Q: What does HSE06+BSE give for Ca2SnO4 in Pbam (-3% biaxial strain in the (001) plane)?
A: The BSE refractive index at 589 nm is 2.039.

Q: What does HSE06+BSE give for monoclinic ZnCd2C3N6 in C2/m, #12 (+2% biaxial strain parallel to (010), zero out-of-plane strain)?
A: The BSE refractive index at 589 nm is 2.191.

In the lab, unstrained CaZrO3 (orthorhombic perovskite, Pnma) shows a refractive index of 2.06 (at 589 nm, greatest principal value).
Q: What does HSE06+BSE give for rhombohedral calcium zirconate in R-3c, #167 (cell parameters taken from SrZrO3)?
A: The BSE refractive index at 589 nm is 2.179.

Task: estimate the HSE06+BSE result for tetragonal zirconium germanate in I4_1/amd, #141 (-1% isotropic strain within the (001) plane).
Answer: BSE refractive index at 589 nm 2.102

Q: What does G0W0+BSE give for rhombohedral Mg4SeTe3 in R3m, #160 (-1.6% isotropic strain within the (0001) plane)?
A: The BSE refractive index at 589 nm is 2.417.

Q: What does HSE06+BSE give for MgZnO2 in Cmmm (-0.5% biaxial strain in the (001) plane)?
A: The BSE refractive index at 589 nm is 1.933.

As measured, unstrained Al2O3 (phase not stated) has a refractive index of 1.76 (mean index).
Task: estimate the HSE06+BSE result for Al2O3 in R3m (+1.2% biaxial strain in the (10-10) plane).
Answer: BSE refractive index at 589 nm 1.842

Q: What does HSE06+BSE give for trigonal CdBeZn2S4 in P3m1, #156 (strained +4.5% in shear between [1-100] and [0001])?
A: The BSE refractive index at 589 nm is 2.554.

Q: What does G0W0+BSE give for tetragonal NaAlSe2 in I-42d, #122?
A: The BSE refractive index at 589 nm is 2.241.

Q: What does HSE06+BSE give for orthorhombic Sc2SnO5 in Cmc2_1, #36?
A: The BSE refractive index at 589 nm is 2.165.

Q: What does HSE06+BSE give for rhombohedral Mg3ZnSi2O8 in R-3m, #166 (cell parameters taken from Mg3ZnGe2O8)?
A: The BSE refractive index at 589 nm is 1.803.

Task: estimate the HSE06+BSE result for monoclinic CaGe4O9 in C2, #5 (-0.5% isotropic strain within the (010) plane).
Answer: BSE refractive index at 589 nm 1.877